DFT-r2SCAN predicts that a (001)-oriented Fe14GaSi surface [P4/mmm] (remark: on the Fe side of (001), next to Fe) has an energy barrier for NH3 dissociation from the molecularly adsorbed state (r²SCAN) of 0.79 eV, a DFT-r2SCAN reaction barrier for NH3 dissociation starting from the free molecule and clean surface of 0.03 eV, an E_ads(dissociated NH3, adjacent fragments, r2SCAN) of -1.31 eV and a transition-state (TS) energy for NH3 splitting at the r2SCAN level of 0.03 eV.